Computed values

Compound & System & Method & Remark & ΔE_rxn of the conversion [eV] \\
\hline
clean m-HfO₂(1̄11) & reaction Hf* + 2 GaCl3(g) → [2 Ga in Hf's place, with 2 Cl adsorbed]* + HfCl4(g) at a top Hf atom (originally bonded to 6 O), surface unit cell of 1.31 nm² & HSE06-D3(BJ)//r²SCAN+rVV10 & not checked against measurements & -0.90 \\